Q: What does r²SCAN+rVV10 give for the palladium tin sulfide PdSnS₄ (R3̄m)?
A: The shear modulus is 25 GPa and the Young's modulus is 63 GPa.

Q: What does r²SCAN give for the titanium nickel boride Ti₃Ni₂₀B₆ (Fm3̄m)?
A: The shear modulus is 100 GPa and the Young's modulus is 265 GPa.

Task: estimate the r²SCAN result for Ac₂Ge₂O₇ (Fd3̄m).
Answer: shear modulus 76 GPa and Young's modulus 198 GPa

Task: estimate the r²SCAN+D4 result for tetragonal scheelite BVO (I4₁/a).
Answer: shear modulus 48 GPa and Young's modulus 131 GPa

Q: What does r²SCAN give for Mn₂Pd₅Sn intermetallic (Pbam)?
A: The shear modulus is 57 GPa and the Young's modulus is 151 GPa.

Task: estimate the r²SCAN result for the strontium lanthanum titanium nitride Sr₃LaTi₄N₈ (Pmm2).
Answer: shear modulus 59 GPa and Young's modulus 154 GPa

Q: What does r²SCAN give for NiSi₃P₄ (Pmn2₁)?
A: The shear modulus is 72 GPa and the Young's modulus is 178 GPa.

Task: estimate the r²SCAN result for the potassium tantalum oxide K₁₂TaO₆ (R3̄).
Answer: shear modulus 2 GPa and Young's modulus 6 GPa

Task: estimate the r²SCAN result for CoAl5(BO3)6 (P-1).
Answer: shear modulus 154 GPa and Young's modulus 377 GPa

Task: estimate the r²SCAN+rVV10 result for Ta₁₀Sb₅As₂I (Pm).
Answer: shear modulus 66 GPa and Young's modulus 168 GPa

Q: What does r²SCAN+U give for NiRuB₂O₆ (R3̄)?
A: The shear modulus is 88 GPa and the Young's modulus is 229 GPa.

Q: What does r²SCAN give for the scandium beryllium carbide ScBe₂C₂ (P3̄m1)?
A: The shear modulus is 142 GPa and the Young's modulus is 339 GPa.